Computed values

Ta7Mo (Im-3m, no. 229), neutral vacancy on the tantalum sublattice (VTa) (next to 2 Mo and 6 Ta), tantalum-rich, 32 atoms/cell by mBEEF (remark: doubtful: it includes the strain energy of another functional's geometry) -> defect formation energy 3.5 eV
ScRh4Ga3 (Pmmm, no. 47), neutral vacancy on the gallium sublattice (VGa) (next to 6 Ga and 8 Rh), relative to the pure elements, supercell of 32 atoms by DFT (r2SCAN) -> defect formation energy 1.6 eV
SrCa3Rh (P-1, no. 2), neutral vacancy on the calcium sublattice (VCa) (10-fold site), relative to the pure elements, supercell of 30 atoms by hybrid DFT (HSE06) (remark: doubtful: it includes the strain energy of another functional's geometry) -> defect formation energy 1.5 eV
Pb3Zr2TiO9 (Amm2, no. 38), neutral vacancy on the zirconium sublattice (VZr), relative to the pure elements, supercell of 30 atoms by hybrid DFT (HSE06) (remark: doubtful: it includes the strain energy of another functional's geometry) -> defect formation energy 13.9 eV
Sr2PtNi3Sb4 (P-4m2, no. 115), neutral vacancy on the antimony sublattice (VSb) (site 1 of 3), relative to the pure elements, supercell of 30 atoms by optB88-vdW (remark: doubtful: it includes the strain energy of another functional's geometry) -> defect formation energy 0.9 eV
CoNi3Cu2Al6 (Amm2, no. 38), neutral aluminum-on-nickel antisite (AlNi) (site 1 of 3), relative to the pure elements, supercell of 24 atoms by DFT (PBEsol) -> defect formation energy 1.9 eV
WMoCu2Al8 (P312, no. 149), neutral vacancy on the copper sublattice (VCu) (next to 9 Al and 3 Mo), relative to the pure elements, supercell of 36 atoms by r2SCAN+SOC (remark: doubtful: it includes the strain energy of another functional's geometry) -> defect formation energy 1.2 eV
Mg14InBi (P4/mmm, no. 123), neutral magnesium self-interstitial (Mg_{i}), relative to the pure elements, supercell of 32 atoms by DFT (r2SCAN) -> defect formation energy 2.0 eV
RuNi6Zn (P4/mmm, no. 123), neutral vacancy on the nickel sublattice (VNi) (next to 8 Ni and 4 Zn), relative to the pure elements, supercell of 32 atoms by DFT (PBEsol) (remark: doubtful: the cells may be in different spin or electronic states, so their differences needn't come from the stated change) -> defect formation energy 1.4 eV
ScAgPtO4 (Imma), neutral Ag vacancy, 28-atom cell, from the pure elements by DFT (r2SCAN) -> defect formation energy 1.2 eV
Zr6FeAl2 (P-62m), neutral Al-on-Zr antisite (14-fold site), 27-atom cell, from the pure elements by PET-OMat-S (machine-learned potential) -> defect formation energy -0.2 eV
Au3Sb2 (P21/c, no. 14), neutral vacancy on the antimony sublattice (VSb), antimony-rich, 30 atoms/cell by PET-MAD-S 1.6 (machine-learned potential) -> defect formation energy 1.4 eV
Rb2CrH5 (P4/mmm, no. 123), neutral vacancy on the rubidium sublattice (VRb), relative to the pure elements, supercell of 32 atoms by PET-OMat-S (machine-learned potential) (remark: not the ground state) -> defect formation energy 2.1 eV
Pt3Au (Pmmm, no. 47), neutral vacancy on the platinum sublattice (VPt) (next to 4 Au and 8 Pt), platinum-rich, 32 atoms/cell by hybrid DFT (HSE06) (remark: doubtful: it includes the strain energy of another functional's geometry) -> defect formation energy 0.9 eV
Hf3Rh2Al3 (P-62m, no. 189), neutral interstitial hydrogen atom (H_{i}), relative to the pure elements, supercell of 24 atoms by hybrid DFT (HSE06) (remark: doubtful: it includes the strain energy of another functional's geometry) -> defect formation energy 0.0 eV
MgPt4PdSb (P4/mmm, no. 123), neutral palladium-on-antimony antisite (PdSb), relative to the pure elements, supercell of 28 atoms by DFT (r2SCAN) (remark: doubtful) -> defect formation energy 2.5 eV
CrCoAl5 (P4/mmm, no. 123), neutral chromium-on-cobalt antisite (CrCo), relative to the pure elements, supercell of 28 atoms by PET-OMat-S (machine-learned potential) -> defect formation energy 2.0 eV
InGa5PAs5 (Pm), neutral F interstitial, 24-atom cell, from the pure elements by SevenNet-0 (machine-learned potential) -> defect formation energy -1.9 eV
ScHf3Al8 (P3m1, no. 156), neutral scandium-on-hafnium antisite (ScHf) (next to 12 Al, 3 Hf and 1 Sc), relative to the pure elements, supercell of 36 atoms by MS-PBEl (remark: doubtful: it includes the strain energy of another functional's geometry) -> defect formation energy 0.1 eV
GaAl5As4Sb2 (P2, no. 3), neutral gallium self-interstitial (Ga_{i}), relative to the pure elements, supercell of 24 atoms by PBEsol+D3 (remark: doubtful: it includes the strain energy of another functional's geometry) -> defect formation energy 2.0 eV
BaInTeO6 (P312, no. 149), neutral barium self-interstitial (Ba_{i}), relative to the pure elements, supercell of 27 atoms by hybrid DFT (HSE06) (remark: doubtful: it includes the strain energy of another functional's geometry) -> defect formation energy -8.4 eV
Ta5Nb6Pd (Immm, no. 71), neutral vacancy on the tantalum sublattice (VTa) (site 2 of 3), relative to the pure elements, supercell of 24 atoms by r2SCAN+D3(BJ) -> defect formation energy 2.6 eV
BaPt4Al6 (P-6m2, no. 187), neutral vacancy on the aluminum sublattice (VAl) (11-fold site), relative to the pure elements, supercell of 33 atoms by hybrid DFT (HSE06) (remark: doubtful: it includes the strain energy of another functional's geometry) -> defect formation energy 2.7 eV
Y6SiTe3S2 (C2/m, no. 12), neutral silicon-on-tellurium antisite (SiTe) (site 2 of 2), relative to the pure elements, supercell of 36 atoms by hybrid DFT (HSE06) (remark: doubtful: it includes the strain energy of another functional's geometry) -> defect formation energy 1.6 eV
LaPd4Zn (Cmmm), neutral Zn vacancy, 36-atom cell, from the pure elements by hybrid DFT (HSE06) (remark: doubtful: it includes the strain energy of another functional's geometry) -> defect formation energy 2.3 eV
Hf3ZrS5Te3 (Pm, no. 6), neutral vacancy on the tellurium sublattice (VTe) (next to 1 Hf and 2 Zr), relative to the pure elements, supercell of 24 atoms by DFT (LDA) (remark: doubtful: it includes the strain energy of another functional's geometry) -> defect formation energy 2.9 eV
Sb2SeTe2 (P-1, no. 2), neutral vacancy on the antimony sublattice (VSb) (next to 1 Se and 5 Te), relative to the pure elements, supercell of 30 atoms by HSE06+D3(BJ) (remark: doubtful: it includes the strain energy of another functional's geometry) -> defect formation energy 2.3 eV
SrMg2Y (P4/mmm), neutral Y-on-Sr antisite, 32-atom cell, from the pure elements by PET-OMat-S (machine-learned potential) -> defect formation energy 0.1 eV
SrPd3Au2 (P6/mmm, no. 191), neutral vacancy on the strontium sublattice (VSr), relative to the pure elements, supercell of 36 atoms by DFT (r2SCAN) -> defect formation energy 4.7 eV
Ca2Au3Sn2 (C2/m, no. 12), neutral calcium-on-gold antisite (CaAu) (3-fold site), relative to the pure elements, supercell of 42 atoms by SevenNet-l3i5 (machine-learned potential) -> defect formation energy 0.2 eV
BaSrAl4O8 (Imm2), neutral Li interstitial, 28-atom cell, from the pure elements by DFT (PBEsol) -> defect formation energy 1.4 eV
Rb2LiCdF6 (Fm-3m, no. 225), neutral rubidium self-interstitial (Rb_{i}), relative to the pure elements, supercell of 40 atoms by DFT (LDA) (remark: doubtful: it includes the strain energy of another functional's geometry) -> defect formation energy -2.4 eV